DFT results

In-Ga-O in the amorphous phase (In:Ga at. ratio 2:1), O atom (bonded to 3 In and 1 Ga; 2.48 Å from the defect) at interstitial H (charge -1; as a hydroxyl; nearest metals In at 2.5 Å, Ga at 2.5 Å, In at 2.6 Å, In at 2.6 Å and In at 2.9 Å) / r2SCAN (remark: not checked against measurements; a learned potential made the glass; it may ionize in a larger cell; metals trap two of the electrons, and in HSE06 such forms are almost never as stable as charge +1; includes a lasting rearrangement of the glass; without the cell's charged background, about 0.2 eV higher per unit of positive charge; with the core hole its sign may differ) / initial-state chemical shift of the O 1s binding energy from its mean in the defect-free film 0.06 eV / O 1s binding energy shift in the initial-state approximation, relative to the same atom without the defect -0.20 eV
In-Zn-O in the amorphous phase (In:Zn at. ratio 2:1), O atom (bonded to 2 In and 1 Zn; to 3 In and 1 Zn without the defect; 3.61 Å from the defect) at interstitial H (charge +1; as a hydroxyl; nearest metals Zn at 2.4 Å, In at 2.7 Å, In at 2.7 Å, Zn at 2.8 Å and In at 2.9 Å) / r2SCAN (remark: not checked against measurements; a learned potential made the glass; includes a lasting rearrangement of the glass; without the cell's charged background, about 0.2 eV higher per unit of positive charge; with the core hole its sign may differ) / initial-state chemical shift of the O 1s binding energy from its mean in the defect-free film -0.21 eV / O 1s binding energy shift in the initial-state approximation, relative to the same atom without the defect 0.04 eV
amorphous 3:1:2 indium-gallium-zinc oxide, O atom (bonded to 2 In and 2 Zn; 3.73 Å from the defect) at interstitial H (charge -1; as a hydroxyl; nearest metals Zn at 2.3 Å, Zn at 2.5 Å, In at 2.8 Å, In at 2.8 Å and Zn at 2.9 Å) / r2SCAN (remark: not checked against measurements; a learned potential made the glass; it may ionize in a larger cell; metals trap two of the electrons, and in HSE06 such forms are almost never as stable as charge +1; without the cell's charged background, about 0.2 eV higher per unit of positive charge; with the core hole its sign may differ) / initial-state chemical shift of the O 1s binding energy from its mean in the defect-free film -0.08 eV / O 1s binding energy shift in the initial-state approximation, relative to the same atom without the defect 0.14 eV
low-density a-InGaZnO₄ (ρ = 5.53 g/cm³), O atom (bonded to 2 In, 1 Ga and 1 Zn; 3.98 Å from the defect) at interstitial H (charge +1; as a hydroxyl; nearest metals Ga at 2.3 Å, In at 2.8 Å, In at 2.9 Å, In at 3.2 Å and In at 3.3 Å) / r2SCAN (remark: not checked against measurements; a learned potential made the glass; without the cell's charged background, about 0.2 eV higher per unit of positive charge; with the core hole its sign may differ) / initial-state chemical shift of the O 1s binding energy from its mean in the defect-free film 0.43 eV / O 1s binding energy shift in the initial-state approximation, relative to the same atom without the defect 0.10 eV
In-Zn-O in the amorphous phase (In:Zn at. ratio 5:1), O atom (bonded to 4 In; 3.45 Å from the defect) at an O vacancy holding two H (charge +2; as one H on metal and a hydroxyl; the missing O was bonded to 3 In; nearest metals In at 2.1 Å, In at 2.1 Å, In at 2.3 Å, In at 3.4 Å and In at 3.6 Å) / r2SCAN (remark: not checked against measurements; a learned potential made the glass; includes a lasting rearrangement of the glass; without the cell's charged background, about 0.2 eV higher per unit of positive charge; with the core hole its sign may differ) / initial-state chemical shift of the O 1s binding energy from its mean in the defect-free film 0.43 eV / O 1s binding energy shift in the initial-state approximation, relative to the same atom without the defect 0.15 eV
amorphous In-Ga-Zn oxide (In:Ga:Zn = 3:1:1), O atom (bonded to 4 In; 2.59 Å from the defect) at interstitial H (charge -1; as a hydroxyl; nearest metals In at 2.5 Å, Zn at 2.7 Å, In at 2.7 Å, In at 2.8 Å and In at 3.1 Å) / r2SCAN (remark: not checked against measurements; a learned potential made the glass; it may ionize in a larger cell; metals trap two of the electrons, and in HSE06 such forms are almost never as stable as charge +1; includes a lasting rearrangement of the glass; without the cell's charged background, about 0.2 eV higher per unit of positive charge; with the core hole its sign may differ) / initial-state chemical shift of the O 1s binding energy from its mean in the defect-free film -0.02 eV / O 1s binding energy shift in the initial-state approximation, relative to the same atom without the defect -0.11 eV
amorphous In-Zn oxide (In:Zn = 1:5), O atom (bonded to 1 In and 3 Zn; 2.75 Å from the defect) at an O vacancy holding two H (charge 0; as two H on metals; the missing O was bonded to 1 In and 3 Zn; nearest metals Zn at 2.0 Å, Zn at 2.1 Å, In at 2.4 Å, Zn at 2.6 Å and Zn at 2.6 Å) / r2SCAN (remark: not checked against measurements; a learned potential made the glass; with the core hole its sign may differ) / initial-state chemical shift of the O 1s binding energy from its mean in the defect-free film 0.17 eV / O 1s binding energy shift in the initial-state approximation, relative to the same atom without the defect 0.28 eV
In-Zn-O in the amorphous phase (In:Zn at. ratio 1:1), O atom (bonded to 2 In and 2 Zn; 2.47 Å from the defect) (the lower in shift of 2 such) at interstitial H (charge -1; as H on metal; nearest metals Zn at 1.7 Å, Zn at 1.8 Å, In at 2.8 Å, Zn at 2.9 Å and Zn at 3.1 Å) / r2SCAN (remark: not checked against measurements; a learned potential made the glass; usually not the lowest form at this charge; without the cell's charged background, about 0.2 eV higher per unit of positive charge; with the core hole its sign may differ) / initial-state chemical shift of the O 1s binding energy from its mean in the defect-free film -0.25 eV / O 1s binding energy shift in the initial-state approximation, relative to the same atom without the defect -0.22 eV
amorphous form of Ga₂O₃, O atom (bonded to 3 Ga; 3.05 Å from the defect) at interstitial H (charge -1; as H on metal; nearest metals Ga at 1.5 Å, Ga at 2.9 Å, Ga at 2.9 Å, Ga at 3.0 Å and Ga at 3.3 Å) / r2SCAN (remark: not checked against measurements; a learned potential made the glass; usually not the lowest form at this charge; without the cell's charged background, about 0.2 eV higher per unit of positive charge; with the core hole its sign may differ) / initial-state chemical shift of the O 1s binding energy from its mean in the defect-free film 0.27 eV / O 1s binding energy shift in the initial-state approximation, relative to the same atom without the defect -0.03 eV
amorphous In-Ga-Zn oxide (In:Ga:Zn = 2:1:1), O atom (bonded to 2 In, 1 Ga and 1 Zn; 2.78 Å from the defect) at an O vacancy holding one H (charge -1; as H on metal; the missing O was bonded to 1 In, 1 Ga and 1 Zn; nearest metals In at 2.2 Å, In at 2.6 Å, Ga at 3.3 Å, Zn at 3.6 Å and Ga at 3.8 Å) / r2SCAN (remark: not checked against measurements; a learned potential made the glass; it may ionize in a larger cell; metals trap two of the electrons, and in HSE06 such forms are almost never as stable as charge +1; includes a lasting rearrangement of the glass; without the cell's charged background, about 0.2 eV higher per unit of positive charge; with the core hole its sign may differ) / initial-state chemical shift of the O 1s binding energy from its mean in the defect-free film -0.17 eV / O 1s binding energy shift in the initial-state approximation, relative to the same atom without the defect 0.11 eV
amorphous 2:2:1 indium-gallium-zinc oxide, O atom (bonded to 1 In, 1 Ga and 2 Zn; 3.76 Å from the defect) at interstitial H (charge +1; as a hydroxyl; nearest metals In at 2.6 Å, In at 2.8 Å, In at 2.9 Å, In at 3.0 Å and Ga at 3.1 Å) / r2SCAN (remark: not checked against measurements; a learned potential made the glass; without the cell's charged background, about 0.2 eV higher per unit of positive charge; with the core hole its sign may differ) / initial-state chemical shift of the O 1s binding energy from its mean in the defect-free film -0.02 eV / O 1s binding energy shift in the initial-state approximation, relative to the same atom without the defect 0.05 eV
Ga-Zn-O in the amorphous phase (Ga:Zn at. ratio 1:2), O atom (neighbours Zn at 1.90 Å (which has 4 O), Zn at 1.91 Å (3 O), Zn at 1.93 Å (4 O); 2.94 Å from the defect) at an O vacancy holding two H (charge 0; as two H on metals; the missing O was bonded to 1 Ga and 3 Zn; nearest metals Zn at 1.6 Å, Ga at 1.9 Å, Zn at 1.9 Å, Zn at 3.0 Å and Zn at 3.2 Å) / r2SCAN (remark: not checked against measurements; a learned potential made the glass; with the core hole its sign may differ) / initial-state chemical shift of the O 1s binding energy from its mean in the defect-free film -0.91 eV / O 1s binding energy shift in the initial-state approximation, relative to the same atom without the defect -0.56 eV
amorphous 10:1:1 indium-gallium-zinc oxide, O atom (bonded to 4 In; 3.90 Å from the defect) at an O vacancy holding two H (charge +2; as one H on metal and a hydroxyl; the missing O was bonded to 4 In; nearest metals In at 2.1 Å, In at 2.2 Å, In at 2.3 Å, In at 2.3 Å and In at 3.4 Å) / r2SCAN (remark: not checked against measurements; a learned potential made the glass; without the cell's charged background, about 0.2 eV higher per unit of positive charge; with the core hole its sign may differ) / initial-state chemical shift of the O 1s binding energy from its mean in the defect-free film 0.21 eV / O 1s binding energy shift in the initial-state approximation, relative to the same atom without the defect 0.12 eV
Ga-Zn-O in the amorphous phase (Ga:Zn at. ratio 1:5), O atom (bonded to 4 Zn; 3.06 Å from the defect) at interstitial H (charge +1; as a hydroxyl; nearest metals Zn at 2.4 Å, Zn at 2.6 Å, Zn at 2.6 Å, Zn at 2.6 Å and Zn at 2.7 Å) / r2SCAN (remark: not checked against measurements; a learned potential made the glass; without the cell's charged background, about 0.2 eV higher per unit of positive charge; with the core hole its sign may differ) / initial-state chemical shift of the O 1s binding energy from its mean in the defect-free film 0.69 eV / O 1s binding energy shift in the initial-state approximation, relative to the same atom without the defect 0.13 eV
amorphous 1:3:6 indium-gallium-zinc oxide, O atom (bonded to 1 Ga and 2 Zn; 3.21 Å from the defect) at interstitial H (charge +1; as a hydroxyl; nearest metals Zn at 2.4 Å, Zn at 2.5 Å, Zn at 2.5 Å, Zn at 2.6 Å and Ga at 2.8 Å) / r2SCAN (remark: not checked against measurements; a learned potential made the glass; without the cell's charged background, about 0.2 eV higher per unit of positive charge; with the core hole its sign may differ) / initial-state chemical shift of the O 1s binding energy from its mean in the defect-free film -0.13 eV / O 1s binding energy shift in the initial-state approximation, relative to the same atom without the defect 0.12 eV
amorphous 1:1:4 indium-gallium-zinc oxide, O atom (bonded to 1 Ga and 3 Zn; 2.83 Å from the defect) at interstitial H (charge -1; as H on metal; nearest metals Zn at 1.7 Å, Zn at 1.8 Å, Zn at 2.4 Å, Zn at 2.6 Å and Zn at 2.6 Å) / r2SCAN (remark: not checked against measurements; a learned potential made the glass; usually not the lowest form at this charge; without the cell's charged background, about 0.2 eV higher per unit of positive charge; with the core hole its sign may differ) / initial-state chemical shift of the O 1s binding energy from its mean in the defect-free film 0.22 eV / O 1s binding energy shift in the initial-state approximation, relative to the same atom without the defect 0.20 eV
amorphous 1:1:2 indium-gallium-zinc oxide, O atom (bonded to 1 In, 1 Ga and 1 Zn; 2.93 Å from the defect) at interstitial H (charge -1; as H on metal; nearest metals Zn at 1.8 Å, In at 1.9 Å, Zn at 2.9 Å, Ga at 3.0 Å and Zn at 3.2 Å) / r2SCAN (remark: not checked against measurements; a learned potential made the glass; usually not the lowest form at this charge; without the cell's charged background, about 0.2 eV higher per unit of positive charge; with the core hole its sign may differ) / initial-state chemical shift of the O 1s binding energy from its mean in the defect-free film -0.28 eV / O 1s binding energy shift in the initial-state approximation, relative to the same atom without the defect -0.08 eV
amorphous In-Ga oxide (In:Ga = 1:1), O atom (bonded to 4 In; 3.62 Å from the defect) at interstitial H (charge +1; as a hydroxyl; nearest metals Ga at 2.3 Å, Ga at 2.3 Å, Ga at 2.5 Å, Ga at 2.9 Å and In at 3.2 Å) / r2SCAN (remark: not checked against measurements; a learned potential made the glass; without the cell's charged background, about 0.2 eV higher per unit of positive charge; with the core hole its sign may differ) / initial-state chemical shift of the O 1s binding energy from its mean in the defect-free film -0.06 eV / O 1s binding energy shift in the initial-state approximation, relative to the same atom without the defect 0.16 eV
amorphous form of In₂O₃, O atom (bonded to 3 In; to 4 In without the defect; 3.98 Å from the defect) at an O vacancy (charge +2; the missing O was bonded to 3 In; nearest metals In at 2.1 Å, In at 2.5 Å, In at 3.3 Å, In at 3.4 Å and In at 3.5 Å) / r2SCAN (remark: not checked against measurements; a learned potential made the glass; includes a lasting rearrangement of the glass; without the cell's charged background, about 0.2 eV higher per unit of positive charge; with the core hole its sign may differ) / initial-state chemical shift of the O 1s binding energy from its mean in the defect-free film 0.13 eV / O 1s binding energy shift in the initial-state approximation, relative to the same atom without the defect -0.01 eV